Calculated properties

At the HISS level, the (11-20) face of Sc3S2 [R-3m, no. 166] (5.3-Å-thick slab) (remark: doubtful: it includes the strain energy of another functional's geometry) shows a surface energy γ of 1.22 J m-2. At the DFT-PBEsol level, the (110) face of AgAt [F-43m, no. 216] (9.4-Å-thick slab) shows a surface energy γ of 0.12 J m-2. According to DFT-r2SCAN, the (10-11) surface of HfAuN [R-3m] (12.1 Å film) (remark: doubtful: the cells may differ in a second way, such as a distortion that only some of them made, so their differences needn't come from the stated change) has a surface energy γ of 1.33 J m-2. According to EAM (force field), the (110) face of Ti2W [I4/mmm, no. 139] (6.8-Å-thick slab) has a surface energy γ of 1.70 J m-2. At the DFT-HSE06 level, the (100) face of Li2BaAs2 [I4/mmm, no. 139] (11.2-Å-thick slab) shows a surface energy γ of 0.86 J m-2. According to AM05, the (100) face of LaTi2Rh2 [I4/mmm, no. 139] (4.3-Å-thick slab) (remark: doubtful: it includes the strain energy of another functional's geometry) has a surface energy γ of 1.73 J m-2. At the BEEF-vdW level, the (110) face of La3Zn2Al [P4/mmm, no. 123] (13.0-Å-thick slab) (remark: doubtful: it includes the strain energy of another functional's geometry) shows a surface energy γ of 0.86 J m-2. According to r2SCAN+SOC, the (10-10) surface of ScTiIr [P-62m] (3.8 Å film) has a surface energy γ of 2.04 J m-2.